Calculated properties

Calculations on SnSi3 [Pmmn] (-1.5% biaxial strain in the (010) plane) with B1WC yield a theoretical band gap of 0.82 eV.

Calculations on hexagonal ordered ScTe0.5Se0.5 [P-6m2] (under uniaxial strain of +1.5% in the [0001] direction) with HSEsol yield a theoretical band gap of 0.00 eV.

Calculations on trigonal Hf2ZrWN4 [P3m1] with r2SCAN+SOC yield a theoretical band gap of 0.00 eV.

With hybrid DFT (HSE06), we obtain for triclinic Mn3HgTe4 [P1] (under uniaxial strain of -3% in the [010] direction) a theoretical band gap of 1.94 eV.

With DFT (r2SCAN), we obtain for orthorhombic Eu2Rh4AsP3 [Amm2] a theoretical band gap of 0.00 eV.

With r2SCAN-L, we obtain for tetragonal Hf4CuGa [I422] a theoretical band gap of 0.00 eV.

Calculations on MgAg2TiSe4 [I-4] (+0.75% shear strain between [110] and [001]) with TPSSh yield a theoretical band gap of 1.77 eV.

With hybrid DFT (HSE06), we obtain for monoclinic MgZn5S2Se4 [Cm] (under uniaxial strain of -1.5% in the [001] direction) a theoretical band gap of 2.79 eV.

With DFT (LDA), we obtain for orthorhombic dicalcium stannate [Pbam] (9 GPa) a theoretical band gap of 3.04 eV. Experimentally, Ca2SnO4 (Pbam) at ambient pressure has a band gap of 5.05 eV.

Calculations on cubic InB3N4 [P-43m] with SCAN yield a theoretical band gap of 3.83 eV.

With hybrid DFT (HSE06), we obtain for trigonal HgSnSe [P3m1] a theoretical band gap of 0.00 eV.

Calculations on Y2GeO5 [Cmc21] (+2% biaxial strain in the (001) plane, other dimensions held) with hybrid DFT (HSE06) yield a theoretical band gap of 3.94 eV.

With DD-r2SCANH, we obtain for 3R-tungsten(IV) sulfide (1.5 GPa) a theoretical band gap of 1.40 eV. Measurements on WS2 (3R, R3m) at ambient pressure find an optical gap of 2.07 eV.

With DD-PBE0, we obtain for double perovskite Sr2AlTaO6 [Fm-3m] (at 5 GPa) a theoretical band gap of 5.78 eV.

Calculations on B11 TiAu (shear strain of +3.38% between the [110] and [001] directions) with vdW-DF3-opt2 yield a theoretical band gap of 0.00 eV.

Calculations on trigonal WVN [P3m1] with SOGGA yield a theoretical band gap of 0.00 eV.